Simulation summary

rhombohedral ordered Ga0.5In1.5O3 in R3; PBE+D3; E_f: -1.61 eV atom⁻¹
trigonal Ge2SbGaTe4Se in P3m1, Sb-site Sn, site fraction 1/4; r2SCAN (remark: doubtful: it includes the strain energy of another functional's geometry); energy of substitution: -0.20 eV
AlGaCl6 in C2; PET-OMat-S+D3(BJ) (machine-learned potential); bulk modulus B: 20 GPa
orthorhombic SnSeS(1 1 0) slab in Imma, 13.3 Å thick film; PBE (remark: doubtful: it includes the strain energy of another functional's geometry); γ_surf: 0.23 J/m2
trigonal YHfZr2 in P3m1, neutral vacant Zr site (site 2 of 6), simulation box of 48 atoms; PBE; average outward movement of the atoms coordinating the defect site: -0.039 Å; maximum displacement of a host atom from its unrelaxed position: 0.157 Å
monoclinic CuTe2Cl in P21/c, atomically thin sheet, 2L; PBE+D3(BJ); calculated E_g (direct): 0.692 eV
orthorhombic PbSe in Cmcm, atomically thin sheet, 2L; rev-vdW-DF2; VBM depth below vacuum: 4.64 eV
tetragonal ZrNb2CN2 in I4/mmm; MACE-MPA-0 (machine-learned potential); atomic volume: 11.7 Å³/atom
orthorhombic HfSiO4(0 1 0) slab in Cmmm, 9.7 Å thick film; LDA; average nearest-neighbor distance: 1.840 Å; slab thickness d between the centres of the outermost atoms: 8.810 Å; smallest interatomic separation: 1.720 Å
monoclinic Ga3Al2PAs4 in Cm; PET-OMAD-S (machine-learned potential); arithmetic mean of the Voigt and Reuss shear moduli: 37.27 GPa; Young's modulus E in the Hill approximation: 94.44 GPa; highest Γ-point phonon frequency of the simulation cell: 407.3 cm-1
orthorhombic ZrVP(0 0 1) slab in Pnma, 3.9 Å thick film; PBEsol; average nearest-neighbor distance: 2.464 Å; slab thickness d between the centres of the outermost atoms: 2.496 Å; smallest interatomic separation: 2.382 Å
In2Ga3ScN6 in Pm; PBE; unit cell dimension a: 5.859 Å; b-axis length: 3.374 Å; unit-cell parameter c: 8.300 Å; theoretical density: 5.746 g/cm^3; average nearest-neighbor distance: 2.020 Å; average distance between Sc and its 4 nearest neighbours: 2.097 Å